Computed values

Task: estimate the r2SCAN+rVV10 result for melt-quenched amorphous Te71Sb12Ge11As6 (remark: a learned potential made the glass).
Answer: harmonic cV at 100 K 0.175 kJ/(kg K), harmonic cV at 150 K 0.193 kJ/(kg K), harmonic cV at 200 K 0.201 kJ/(kg K), harmonic cV at 250 K 0.205 kJ/(kg K), harmonic cV at 300 K 0.207 kJ/(kg K) and harmonic cV at 400 K 0.209 kJ/(kg K)

Q: What does DFT (r2SCAN) give for a-Mo44B26Zn18Al12 (remark: a learned potential made the glass)?
A: The harmonic cV at 500 K is 0.386 kJ/(kg K) and the harmonic cV at 600 K is 0.394 kJ/(kg K).